First-principles data

When CrMoN2 [P-3m1] (-2% biaxial strain in the (10-10) plane) is calculated with SevenNet-l3i5 (machine-learned potential), the E(ε) − E(0) is 12.07 meV/atom and the avg. in-plane stress (+ = tension) is -10.04 GPa.

We ran MACE-MPA-0 (machine-learned potential) on Co₂Ni₂Cu₄Al₇ [P3m1, No. 156] (-3.6% biaxial strain in the (0001) plane, other dimensions held) and found that its E(ε) − E(0) is 36.94 meV/atom and its avg. in-plane stress (+ = tension) is -12.76 GPa.

We ran LDA on Ge₃Br₂I₄ [P3̄m1, No. 164] (+1% biaxial strain in the (0001) plane) and found that its E(ε) − E(0) is 0.901 meV/atom and its avg. in-plane stress (+ = tension) is 0.494 GPa.

We ran PBE+D3 on ordered Al₀.₇₅In₀.₂₅As [P4̄3m, No. 215] (-0.5% uniaxial strain along [110]) and found that its E(ε) − E(0) is 0.192 meV/atom and its σ (uniaxial, tension positive) is -0.481 GPa.